Computed values

When Na5Ca3SbN in P4mm is calculated with DFT-r2SCAN, the density is 2.12 g/cm³, the energy above competing phases is 44 meV/atom, the cohesive energy is 2.51 eV/atom and the states at Fermi level is 0.26 per eV per atom.

When Li3Nb4O12 in P1 is calculated with DFT-r2SCAN, the density is 4.51 g/cm³, the energy above competing phases is 87 meV/atom and the cohesive energy is 6.06 eV/atom.

When LiSiB6 in Cmce is calculated with r2SCAN+rVV10, the density is 2.36 g/cm³, the energy above competing phases is -67 meV/atom and the cohesive energy is 5.75 eV/atom.

We ran DFT-r2SCAN on Ti6PdAs in Pm-3 and found that its density is 6.12 g/cm³, its energy above competing phases is 70 meV/atom, its cohesive energy is 4.84 eV/atom and its states at Fermi level is 0.72 per eV per atom.

We ran r2SCAN+rVV10 on Sr14Ge11N6 in Pmmn and found that its density is 4.67 g/cm³, its energy above competing phases is 4 meV/atom, its cohesive energy is 4.07 eV/atom and its states at Fermi level is 0.20 per eV per atom.

We ran DFT-r2SCAN on Li2BeGeS4 in C222_1 and found that its density is 2.44 g/cm³, its energy above competing phases is 40 meV/atom and its cohesive energy is 3.88 eV/atom.

Experiment gives InN (hexagonal, P63mc) a density of 6.88 g/cm³ (298 K). Experiment gives InN (wurtzite, P63mc) a cohesive energy of 3.99 eV per atom. When InN in Pm-3n is calculated with DFT-r2SCAN, the density is 5.60 g/cm³, the energy above competing phases is 143 meV/atom and the cohesive energy is 3.55 eV/atom.

We ran r2SCAN+rVV10 on MgTe9 in C2 and found that its density is 5.87 g/cm³, its energy above competing phases is 35 meV/atom and its cohesive energy is 2.61 eV/atom.

We ran r2SCAN+rVV10 on Ca3SnTe4 in Pm-3m and found that its density is 4.87 g/cm³, its energy above competing phases is 6 meV/atom and its cohesive energy is 4.03 eV/atom.

We ran r2SCAN+U on Mn2PdO6 in Pnma and found that its density is 5.55 g/cm³ and its energy above competing phases is 21 meV/atom.

When PbCuOSe in I4/mmm is calculated with DFT-r2SCAN, the density is 7.33 g/cm³, the energy above competing phases is 35 meV/atom, the cohesive energy is 3.72 eV/atom and the states at Fermi level is 0.36 per eV per atom.

When Zn2Ni3O8 in R-3m is calculated with r2SCAN+U, the density is 5.62 g/cm³ and the energy above competing phases is 202 meV/atom.

We ran r2SCAN+rVV10 on rhodium monoboride in F-43m and found that its density is 7.63 g/cm³ and its cohesive energy is 6.07 eV/atom.

When CaB2C14 in Imm2 is calculated with DFT-r2SCAN, the density is 1.98 g/cm³, the energy above competing phases is 57 meV/atom and the cohesive energy is 7.20 eV/atom.

When NbC6 in R-3m is calculated with DFT-r2SCAN, the density is 4.91 g/cm³, the energy above competing phases is 868 meV/atom, the cohesive energy is 6.76 eV/atom and the states at Fermi level is 0.16 per eV per atom.

We ran r2SCAN+rVV10 on BiMo3Te3 in Imma and found that its density is 7.50 g/cm³, its energy above competing phases is 19 meV/atom and its cohesive energy is 4.21 eV/atom.

When AgInTeSe in Cc is calculated with r2SCAN+rVV10, the density is 5.86 g/cm³, the energy above competing phases is 7 meV/atom and the cohesive energy is 3.16 eV/atom.

When YbPt2AuB in P4mm is calculated with DFT-r2SCAN, the density is 15.84 g/cm³, the energy above competing phases is 47 meV/atom, the cohesive energy is 5.35 eV/atom and the states at Fermi level is 0.80 per eV per atom.

We ran DFT-r2SCAN on K4PtHf4O12 in P-3m1 and found that its density is 7.21 g/cm³, its energy above competing phases is 23 meV/atom and its cohesive energy is 6.04 eV/atom.

When Na4Ba3SrTi4Ta4O24 in R3m is calculated with r2SCAN+rVV10, the density is 6.36 g/cm³, the energy above competing phases is 27 meV/atom and the cohesive energy is 6.55 eV/atom.

We ran DFT-r2SCAN on ZrRuSi2 in Cmcm and found that its density is 6.76 g/cm³, its energy above competing phases is 136 meV/atom, its cohesive energy is 6.06 eV/atom and its states at Fermi level is 0.31 per eV per atom.

We ran DFT-r2SCAN on HfNbONS2 in P2_1 and found that its density is 6.83 g/cm³, its energy above competing phases is 50 meV/atom and its cohesive energy is 6.30 eV/atom.

We ran DFT-r2SCAN on K2TlCo8Te8 in P4/mmm and found that its density is 5.95 g/cm³, its energy above competing phases is 110 meV/atom, its cohesive energy is 3.35 eV/atom and its states at Fermi level is 0.31 per eV per atom.

When SnWO4 in Pnna is calculated with r2SCAN+U, the density is 7.37 g/cm³ and the energy above competing phases is 8 meV/atom.